{"formula": "Ca2OF2", "sg": "Cmmm", "xc": "PBE+D3", "average volume per atom [Å3/atom]": 15}